Calculated properties

polar Pca2₁ Hf0.5Zr0.5O2 containing Sc on 12.5% of cation sites together with compensating O-site vacancies on 3.12% of O sites, coherently strained (111) film, -2% biaxial, disorder represented by one Hf14Zr14Sc4O62 quasirandom cell, single ferroelectric domain, 1-axis long, 3-axis parallel to the fluorite-referenced polarization
functional: DFT-LDA
remark: not checked against measurements; the polar phase is strongly distorted; functionals disagree widely
piezoelectric constant d33,f of a clamped film (along its normal): -5.69 pm/V

polar Pca2₁ HfO2 containing Ba on 3.12% of cation sites together with compensating O-site vacancies on 1.56% of O sites, coherently strained (001) film, +1% biaxial, disorder represented by one Hf31BaO63 quasirandom cell, single ferroelectric domain, 1-axis long, 3-axis parallel to the fluorite-referenced polarization
functional: r2SCAN meta-GGA
remark: not checked against measurements
piezoelectric constant d33,f of a clamped film (along its normal): -4.56 pm/V

Pca21-phase Hf0.5Zr0.5O2 doped with 12.5% Al and 6.25% Ti (cation-site basis) and containing 3.12% compensating O vacancies (O-site basis), zero external stress, one Hf13Zr13Al4Ti2O62 SQS supercell, one domain, index 1 for the long axis and 3 for the polar axis, pointing along P relative to fluorite
functional: DFT-LDA
remark: not checked against measurements; a more distorted form of the stress-free polar phase is lower
piezoelectric constant d33,f of a clamped film (along c): -6.24 pm/V

polar Pca2₁ HfO2 with cation-site fractions of 6.25% Al and 6.25% Nb, coherently strained (001) film, -2% biaxial, disorder represented by one Hf28Al2Nb2O64 quasirandom cell, single ferroelectric domain, 1-axis long, 3-axis parallel to the fluorite-referenced polarization
functional: DFT-LDA
remark: not checked against measurements
piezoelectric constant d33,f of a clamped film (along its normal): -2.33 pm/V

wurtzite AlN co-doped with Ca (16.7% of cation sites) and Ti (16.7% of cation sites), (0001) film, biaxial strain ε = 0%, one Al32Ca8Ti8N48 quasirandom cell, no domain walls
functional: DFT-LDA
remark: the same calculation in r2SCAN+rVV10 missed its lab check
piezoelectric constant d33,f of a clamped film (along its normal): 7.59 pm/V

polar o-HfO2 (Pca2_1) with a cation sublattice that is 12.5% W and 6.25% vacant, the vacancies compensating the W, zero external stress, one Hf26W4O64 SQS supercell, one domain, index 1 for the long axis and 3 for the polar axis, pointing along P relative to fluorite
functional: r2SCAN meta-GGA
remark: not checked against measurements
piezoelectric constant d33,f of a clamped film (along c): -5.38 pm/V

polar Pca2₁ ZrO2 with cation-site fractions of 6.25% La and 6.25% Ta, coherently strained (001) film, +2% biaxial, disorder represented by one Zr28La2Ta2O64 quasirandom cell, single ferroelectric domain, 1-axis long, 3-axis parallel to the fluorite-referenced polarization
functional: r2SCAN+rVV10
remark: not checked against measurements
piezoelectric constant d33,f of a clamped film (along its normal): -8.23 pm/V

polar Pca2₁ Hf0.5Zr0.5O2 containing Sc on 6.25% of cation sites together with compensating O-site vacancies on 1.56% of O sites, coherently strained (111) film, +2% biaxial, disorder represented by one Hf15Zr15Sc2O63 quasirandom cell, single ferroelectric domain, 1-axis long, 3-axis parallel to the fluorite-referenced polarization
functional: r2SCAN meta-GGA
remark: not checked against measurements
piezoelectric constant d33,f of a clamped film (along its normal): 0.20 pm/V

polar orthorhombic (Pca21) HfO2 with uncompensated vacancies on 1.56% of the O sites, (001) film at +2% biaxial strain, Hf32O63 cell, single domain, axis 1 the long one and 3 along the polarization as counted from fluorite
functional: r2SCAN meta-GGA
remark: not checked against measurements
piezoelectric constant d33,f of a clamped film (along its normal): -5.86 pm/V

polar Pca2₁ Hf0.5Zr0.5O2 with cation-site fractions of 6.25% La and 6.25% P, zero external stress, one Hf14Zr14La2P2O64 SQS supercell, one domain, index 1 for the long axis and 3 for the polar axis, pointing along P relative to fluorite
functional: r2SCAN meta-GGA
remark: not checked against measurements; the polar phase is strongly distorted; a more distorted form of the stress-free polar phase is lower; functionals disagree widely
piezoelectric constant d33,f of a clamped film (along c): -1.44 pm/V

polar orthorhombic (Pca21) ZrO2 with Ba on 3.12% of the cation sites and compensating vacancies on 1.56% of the O sites, (001) film at +2% biaxial strain, one quasi-random Zr31BaO63 cell, single domain, axis 1 the long one and 3 along the polarization as counted from fluorite
functional: DFT-LDA
remark: not checked against measurements
piezoelectric constant d33,f of a clamped film (along its normal): -7.07 pm/V

wurtzite GaN with Gd on 33.3% of the cation sites, (0001) film at +3% biaxial strain, one quasi-random Ga32Gd16N48 cell, single domain
functional: r2SCAN+rVV10
remark: this method missed its lab check
piezoelectric constant d33,f of a clamped film (along its normal): 9.71 pm/V

polar Pca2₁ ZrO2 containing Gd on 6.25% of cation sites together with compensating O-site vacancies on 1.56% of O sites, coherently strained (001) film, -2% biaxial, disorder represented by one Zr30Gd2O63 quasirandom cell, single ferroelectric domain, 1-axis long, 3-axis parallel to the fluorite-referenced polarization
functional: r2SCAN meta-GGA
remark: not checked against measurements; functionals disagree widely
piezoelectric constant d33,f of a clamped film (along its normal): -0.22 pm/V

wurtzite GaN, (0001) film at 0% biaxial strain, single domain
functional: r2SCAN meta-GGA
remark: not checked against measurements
piezoelectric constant d33,f of a clamped film (along its normal): 1.82 pm/V

wurtzite AlN co-doped with Ca (8.33% of cation sites) and Ti (8.33% of cation sites), (0001) film, biaxial strain ε = +2%, one Al40Ca4Ti4N48 quasirandom cell, no domain walls
functional: DFT (PBEsol)
remark: the same calculation in r2SCAN+rVV10 missed its lab check
piezoelectric constant d33,f of a clamped film (along its normal): 10.57 pm/V

wurtzite AlN with Si on 6.25% of the cation sites and compensating vacancies on 2.08% of the cation sites, (0001) film at -1% biaxial strain, one quasi-random Al44Si3N48 cell, single domain
functional: DFT (PBEsol)
remark: the same calculation in r2SCAN+rVV10 missed its lab check
piezoelectric constant d33,f of a clamped film (along its normal): 3.81 pm/V